DFT results

Task: estimate the GGA-PBE result for ordered Hf₀.₅Zr₀.₅O₂ (Pc, No. 7) (ε_biax = -0.5% in the (001) plane).
Answer: theoretical energy gap 4.08 eV